DFT results

Crystal, Symmetry, Case, Functional, Remark, Result
InAlP2, "P-4m2, no. 115", "Ni interstitial (Ni_i), best-case growth conditions for incorporation, μ_Ni = -0.47 eV with the elemental standard state as zero", r2SCAN with HSE06 band edges, a lower state may be missing; the defect may not keep this charge in a larger cell; an unsure finite-size correction; not checked against measurements, ΔE_f(q = +3) with the Fermi energy at the VBM 1.24 eV
InAl3P4, P-43m, "Zn on In's site, an ordered alloy, in the growth that favours it most, with chemical potentials relative to the elements of -0.2 eV for Zn and -0.36 eV for In", r2SCAN with HSE06 band edges, not checked against measurements, ΔE_f(q = +1) with the Fermi energy at the VBM 1.54 eV; ΔE_f(q = 0) with the Fermi energy at the VBM 1.15 eV; ΔE_f(q = -1) with the Fermi energy at the VBM 1.34 eV; formation energy ΔE_f with the Fermi level at the center of the bandgap 0.14 eV
ZnInGaO4, "R3m, no. 160", "La on the Ga site (LaGa), optimal growth conditions for doping, La at -7.9 eV and Ga at -3.76 eV on a chemical-potential scale where the pure elements are 0", r2SCAN with HSE06 band edges, not converged with the cell's size; not checked against measurements, ΔE_f(q = +2) with the Fermi energy at the VBM 2.04 eV
YAl3N4, Cm, "Pd on Al's site, an ordered alloy, on the 2a site with 4 N neighbours at a mean 1.95 Å, with the pure elements as reservoirs", HSE, a hybrid suits this metal reservoir poorly; not checked against measurements, ΔE_f(q = -2) with the Fermi energy at the VBM 10.00 eV; ΔE_f(q = -3) with the Fermi energy at the VBM 13.26 eV
Pb2ZrTiO6, "R3m, no. 160", "Ir on the Ti site (IrTi), optimal growth conditions for doping, Ir at 0 eV and Ti at -7.22 eV on a chemical-potential scale where the pure elements are 0", r2SCAN with HSE06 band edges, an unsure finite-size correction; not checked against measurements, ΔE_f(q = +5) with the Fermi energy at the VBM -2.43 eV
rhombohedral BaTiO3, "R3m, no. 160", "Ru interstitial (Ru_i), best-case growth conditions for incorporation, μ_Ru = 0 eV with the elemental standard state as zero", r2SCAN with HSE06 band edges, a lower state may be missing; an unsure finite-size correction; not checked against measurements, ΔE_f(q = +5) with the Fermi energy at the VBM -3.16 eV
ScAl7N8, "Cm, no. 8", "P interstitial (P_i), ordered compound, μ_i set to the pure elements", HSE, a lower state may be missing; the guest may have taken a host atom's site; an unsure finite-size correction; not checked against measurements, ΔE_f(q = +5) with the Fermi energy at the VBM -4.17 eV
YAG (Y3Al5O12), -, "Li on the Y site (LiY), chemical potentials referenced to the elemental phases", HSE, a hybrid suits this metal reservoir poorly; not checked against measurements, ΔE_f(q = -2) with the Fermi energy at the VBM 12.80 eV
alpha-quartz GeO2, -, "Pt on the Ge site (PtGe), chemical potentials referenced to the elemental phases", HSE, a hybrid suits this metal reservoir poorly; not checked against measurements, ΔE_f(q = -1) with the Fermi energy at the VBM 10.68 eV; ΔE_f(q = -2) with the Fermi energy at the VBM 15.70 eV
luzonite Ga3AlAs4, P-43m, "Cu on Al's site, an ordered alloy, in the growth that favours it most, with chemical potentials relative to the elements of 0 eV for Cu and -1.24 eV for Al", r2SCAN with HSE06 band edges, not checked against measurements, ΔE_f(q = 0) with the Fermi energy at the VBM 1.28 eV; ΔE_f(q = -1) with the Fermi energy at the VBM 1.56 eV; ΔE_f(q = -2) with the Fermi energy at the VBM 2.43 eV; formation energy ΔE_f with the Fermi level at the center of the bandgap 0.72 eV
Al8SbAs7, "F-43m, no. 216", "Mo interstitial (Mo_i), atomically ordered alloy, growth limit most favourable to defect formation, molybdenum chemical potential of -0.16 eV measured from the element", r2SCAN with HSE06 band edges, a lower state may be missing; an unsure finite-size correction; not checked against measurements, ΔE_f(q = +3) with the Fermi energy at the VBM 1.95 eV
γ-InSe, R3m, "interstitial Mn, in the growth that favours it most, with chemical potentials relative to the elements of -0.68 eV for Mn", r2SCAN+rVV10 with HSE06 band edges, a lower state may be missing; not checked against measurements, ΔE_f(q = +2) with the Fermi energy at the VBM -0.11 eV; ΔE_f(q = 0) with the Fermi energy at the VBM 1.95 eV; ΔE_f(q = -1) with the Fermi energy at the VBM 3.42 eV; formation energy ΔE_f with the Fermi level at the center of the bandgap 1.04 eV